Simulation summary

Within RPBE, a Cl<sub>i</sub> center in LaSi<sub>2</sub> (No. 141) (remark: not checked against measurements) is found to have a relative formation energy of Cl (most stable site = 0) under extreme La-rich conditions, at which a native defect forms at no energy cost of 1.35 eV, a relative formation energy of Cl (most stable site = 0) under extreme Si-rich conditions, at which a native defect forms at no energy cost of 1.32 eV and a formation energy relative to the most stable Cl site, at the midpoint of the chemical potential range of 0.79 eV.

Off-center Cl on Al's site in Al2Lu (Fd-3m) was studied in r²SCAN (remark: not checked against measurements), where its relative formation energy of Cl (most stable site = 0) under extreme Al-rich conditions, at which a native defect forms at no energy cost equals 1.80 eV, its relative formation energy of Cl (most stable site = 0) under extreme Lu-rich conditions, at which a native defect forms at no energy cost equals 0.00 eV and its formation energy relative to the most stable Cl site, at the midpoint of the chemical potential range equals 0.06 eV.